Calculated properties

At the HSE06 level, Y2Fe2Ga in Immm, #71 shows a theoretical energy band gap of 0.00 eV.